YScCSe (space group P-3m1), Ge substituting for C (next to 6 Sc), 1 in 8 by PBEsol => D(E) averaged from about 0.4 eV below to about 0.4 eV above EF 0.176 states/eV per atom
(001) ScCuGa2 surface (space group Cmcm), 9.5 Å slab by PET-OMAD-S (machine-learned potential) => surface formation energy 1.64 J m⁻²
YNi4Sb2 (space group P42/mnm), neutral vacancy on the Y sublattice (V_Y), 28-atom cell, chemical potentials of the pure elements by r²SCAN+SOC (remark: doubtful: it includes the strain energy of another functional's geometry) => formation enthalpy 2.68 eV
(100) silver antimony sulfide surface (space group Pnma), 6.2 Å slab by HSE06 => surface formation energy 0.35 J m⁻²
Mg2Al3GaO8 (space group R-3m) by r2SCAN => bulk modulus B 200 GPa
Nb8W (space group I4/mmm), (110) surface, 20.8 Å film by GAM (remark: doubtful: it includes the strain energy of another functional's geometry) => surface formation energy 2.62 J m⁻²
Mg5Zn (space group R32), Al substitutional on Zn (Al_Zn), substituted fraction x = 1/8 by r2SCAN => D(E) averaged from about 0.4 eV below to about 0.4 eV above EF 0.318 states/eV per atom
(010) strontium orthosilicate surface (space group Fddd), 12.7 Å slab by HSE06 => calculated band gap 3.84 eV
aluminum monoselenide, 2D sheet by HSE06@PBE => electron affinity χ 2.94 eV
CdO (space group P63/m), (10-10) surface, 4.9 Å film by MACE-MPA-0 (machine-learned potential) => surface formation energy 0.83 J m⁻²; vs observed: CdO (Fm-3m): mean surface energy = 0.5 J/m² (rough surface enthalpy from heat of dissolution of powder, heat of solution calorimetry)
PdAgTl2Cl6 (space group Fm-3m), Pb substitutional on Tl (Pb_Tl), substituted fraction x = 1/8 by HSE06 (remark: doubtful) => substitution energy 0.12 eV
hafnium germanate (space group I41/a), Ir substitutional on Ge (Ir_Ge), doped with 25% iridium by HSE06 => lattice parameter c 10.44 Å, average of the 4 shortest interatomic distances from the doping site 1.947 Å, volumetric strain based on volume per atom 1.374 %
VSn2PtS7Te (space group Cm) by PBEsol => volume per atom 22.6 A^3/atom
(110) ZnInSn surface (space group F-43m), 9.3 Å slab by HSE06 => calculated band gap 0.00 eV
Rh7Ni2 (space group P-31m), Pt substituting for Ni, 1 in 6 by r2SCAN (remark: doubtful) => total magnetic moment per cell 12.19 μ_B
IrRhAl4, film, in (010) orientation,, ~7 Å thick, indexed on the ordered crystal's axes, outermost Al replaced by Pt by r2SCAN => work function 5.19 eV
Rb2Sb2SSe3 (space group P1), Bi substitutional on Se (Bi_Se) (site 2 of 3), substituted fraction x = 1/12 by SevenNet-0 (machine-learned potential) => substitution energy 1.41 eV
Mg2NiS4 (space group Imma) by r2SCAN => formation energy from the elements -0.89 eV/atom
Hf3ZrTiSe10 (space group Cm) by HSE06+D3 => calculated band gap 0.80 eV
Co3Cu4 (space group R3) by PBEsol+DMFT => largest paramagnetic-state d-shell local moment at long times 0.983 μ_B, maximum instantaneous local moment of a d shell 1.625 μ_B, quasi-particle mass in units of the bare band mass 2.637
SrBi2O6 (space group P-31m), Nb substitutional on Bi (Nb_Bi), doped with 25% niobium by r2SCAN => calculated energy of the lowest unoccupied state relative to the highest occupied state 1.869 eV
FeBi2 (space group I4/mcm) by HSE06 => D(E) averaged from about 0.2 eV below to about 0.2 eV above EF 0.415 states/eV per atom, DOS spin polarization near EF -17.01 %, largest local spin magnetic moment μ_spin 3.074 μ_B
(001) La4RhIn surface (space group C2/c), 8.4 Å slab by PBEsol => surface formation energy 0.96 J m⁻²
RuPt (space group C2/m), Zn substitutional on Pt (Zn_Pt), substituted fraction x = 1/18 by PBEsol => substitution energy -0.65 eV
LuScCF2 (space group C2/m) by PBEsol => calculated band gap 0.83 eV
FrLuSe2, (11-20) film, about 8 Å thick (on the ordered crystal's own axes) by HSE06 => ionization potential 4.69 eV
(010) Pd3Ag4 surface (space group Immm), 9.9 Å slab by PET-MAD-S 1.6 (machine-learned potential) => surface formation energy 1.33 J m⁻²
MgFePO5 (space group P1) by r2SCAN => unit-cell edge length a 5.317 Å, b lattice parameter 5.317 Å, lattice parameter c 6.850 Å
ordered InTe0.5S0.5, neutral vacancy on the Te sublattice (V_Te) in a sheet, 36-site supercell by LDA (remark: doubtful) => electron affinity χ 5.19 eV
PdAl (space group P213), Li substitutional on Pd (Li_Pd), substituted fraction x = 1/16 by r2SCAN => D(E) averaged from about 0.4 eV below to about 0.4 eV above EF 0.224 states/eV per atom
(001) orthorhombic perovskite yttrium scandate surface, 5.4 Å slab by r2SCAN => ionization potential 6.01 eV
(100) BeHg3S4 surface (space group I-42m), 8.4 Å slab by PBEsol => electron affinity χ 5.28 eV